Calculated properties

Compound; System; Theory; Remark; Mean energy of the lowest minority-spin Te p level in the conduction band (above the valence band edge) [eV]; Bottom of the lowest minority-spin Te p level in the conduction band (above the valence band edge) [eV]; Top of the lowest minority-spin Te p level in the conduction band (above the valence band edge) [eV]; Filling of the lowest minority-spin Te p level in the conduction band [%]; Share on Te of the lowest minority-spin Te p level in the conduction band [%]
Te-doped β-Ga2O3 (C2/m, 4.17% of Ga sites substituted, 1.6×10²¹ cm⁻³); ordered array of neutral impurities, 6 nearest-neighbor O, pure host's r2SCAN lattice, local symmetry C_s, spin-orbit coupling neglected; LAK on r2SCAN geometries; "not checked against measurements; another form is close in energy, and other methods may prefer it"; 5.02; 4.75; 5.27; 0.0; 42